Simulation summary

Formula  Space group  Functional  Net magnetic moment [μB per atom]
NaFeF₃  Cmcm  r²SCAN+U  0.0
CuTiO₃  P-1  DFT-r2SCAN  0.0
BaMn3(PO4)3  Imma  r²SCAN+U  0.7
Tl₃FeCl₅  I422  r²SCAN+U+rVV10  0.0
ZnNiSnO₄  Imma  r²SCAN+U  0.0
MgFeIrO₆  P-31c  r²SCAN+U  0.3
SrRuTeO6  P312  DFT-r2SCAN  0.0
SrCo2(AsO4)2  P-1  r²SCAN+U  0.0